Computed values

r2SCAN+U run on BaCo3O6 in C2/m, at 300 K finished: cubic-to-harmonic force ratio in percent at classical thermal displacements = 13, percentage share of four-phonon interactions in the scattering of heat-conducting phonons = 4, coherences' conductivity κ_C as a percentage of total lattice thermal conductivity = 2
r2SCAN+rVV10 run on DyAgTe2 in P-421m, no. 113, temperature: 300 K finished: cubic-to-harmonic force ratio in percent at classical thermal displacements = 23, percentage share of four-phonon interactions in the scattering of heat-conducting phonons = 12, coherences' conductivity κ_C as a percentage of total lattice thermal conductivity = 13
r2SCAN+rVV10 run on Ba2LaMnSe5 in Cmc21, no. 36, temperature: 300 K finished: cubic-to-harmonic force ratio in percent at classical thermal displacements = 22, percentage share of four-phonon interactions in the scattering of heat-conducting phonons = 8, coherences' conductivity κ_C as a percentage of total lattice thermal conductivity = 13
r2SCAN meta-GGA run on LiTaTeO6 in R3, no. 146, temperature: 600 K finished: cubic-to-harmonic force ratio in percent at classical thermal displacements = 20, percentage share of four-phonon interactions in the scattering of heat-conducting phonons = 12, coherences' conductivity κ_C as a percentage of total lattice thermal conductivity = 10
r2SCAN meta-GGA run on Hf2ON2 in I4/mmm, at 600 K finished: cubic-to-harmonic force ratio in percent at classical thermal displacements = 18, percentage share of four-phonon interactions in the scattering of heat-conducting phonons = 17, coherences' conductivity κ_C as a percentage of total lattice thermal conductivity = 3
r2SCAN meta-GGA run on Sr3BN3 in P4/mmm, no. 123, temperature: 300 K finished: cubic-to-harmonic force ratio in percent at classical thermal displacements = 17, percentage share of four-phonon interactions in the scattering of heat-conducting phonons = 14, coherences' conductivity κ_C as a percentage of total lattice thermal conductivity = 3
r2SCAN meta-GGA run on Y6RhO12 in R-3, no. 148, temperature: 300 K finished: cubic-to-harmonic force ratio in percent at classical thermal displacements = 15, percentage share of four-phonon interactions in the scattering of heat-conducting phonons = 8, coherences' conductivity κ_C as a percentage of total lattice thermal conductivity = 12
r2SCAN meta-GGA run on Y2O2(O2) in C2/m, no. 12, temperature: 600 K finished: cubic-to-harmonic force ratio in percent at classical thermal displacements = 25, percentage share of four-phonon interactions in the scattering of heat-conducting phonons = 7, coherences' conductivity κ_C as a percentage of total lattice thermal conductivity = 4